| Formula | Symmetry | Case | Functional | Remark | Electron effective mass [mₑ] | lab value |
|---|---|---|---|---|---|---|
| Al₂S₂Se₃ | Cm, no. 8 | - | r2SCAN+D3(BJ) | - | 0.65 | - |
| Hf₂O₉Pb₃Sn | P4/mmm, no. 123 | at 1.5 gigapascals | r²SCAN | doubtful | 0.30 | - |
| BiSb₃SeTe₅ | - | freestanding sheet, uniaxial strain of +1% in the sheet plane, transverse to the shortest primitive vector | r²SCAN | - | 0.12 | - |
| MgN₂Ti | P3m1, no. 156 | - | r2SCAN+rVV10 | doubtful | 1.37 | - |
| ErOH | F-43m | - | HSE06 | doubtful | 4.54 | - |
| BrPdTe | C2/m, no. 12 | - | r2SCAN+rVV10 | - | 0.31 | - |
| CH₆BF₄N₃ | R3m, no. 160 | at 4 gigapascals | LDA | - | 2.34 | - |
| AsB₂Sb | Cm, no. 8 | uniaxially strained by +3% along [100], zero transverse strain | r²SCAN | - | 0.29 | - |
| Ag₂CdS₂Se₂Si | C2, no. 5 | biaxial ε_∥ = -0.8%, (001) plane | r²SCAN | - | 0.17 | - |
| Ba₂CdS₃ | Pnma, no. 62 | - | HSE06 | - | 0.43 | - |
| MoSe₂ | P6̄m2, no. 187 | at 2 gigapascals | vdW-DF-cx | - | 0.59 | MoSe2 (P63/mmc): electron mass 0.8 m_e (monolayer) |
| C14H8Hg2I4S6 | P-1 | +2.25% biaxial strain in the (001) plane | rVV10 | - | 2.01 | - |
| CdO₂Sr₂Te₂Zn | P3m1, no. 156 | - | PBEsol | - | 0.19 | - |
| Li5NCl2 | Immm | - | HSE06 | - | 0.44 | - |
| C5H6N2O5 | P-1 | - | r2SCAN+D3(BJ) | doubtful: the cell isn't fully relaxed | 6.13 | - |
| O₃SiZn | R32, no. 155 | biaxial ε_∥ = -1%, (0001) plane | PBEsol+D3 | - | 0.32 | - |
| C₈H₉NOS | P1̄, no. 2 | - | HISS | - | 3.50 | - |
| Gd2S3-type Y2O3 | Pnma | +0.8% biaxial strain in the (001) plane | r²SCAN | - | 0.70 | - |
| H₃LiO₂ | C2/m, no. 12 | - | HSE06+D3 | - | 0.55 | - |
| CSe2 | P42/mnm | at 1.5 GPa | HLE17 | doubtful | 1.17 | - |
| C₁₀H₈P₃O₆V | C2, no. 5 | - | LDA | doubtful | 3.78 | - |
| C₇H₅P | Pc, no. 7 | - | r2SCAN+D3(BJ) | - | 2.16 | - |
| Al₂AsGa₃P₄ | R3m, no. 160 | biaxial ε_∥ = +1.5%, (0001) plane | r²SCAN | doubtful | 0.36 | - |
| C₆H₆O₇ | P2₁2₁2₁, no. 19 | at 1.5 gigapascals | TASK | doubtful | 6.55 | - |